## BaZnMnF₆ (P312)
r2SCAN+U results
B/G: 3.17
longitudinal speed of sound: 4.57 km/s
speed of sound (transverse waves): 2.16 km/s
average acoustic velocity: 2.43 km/s
Debye characteristic temperature: 286 K
minimum lattice thermal conductivity: 0.78 W/mK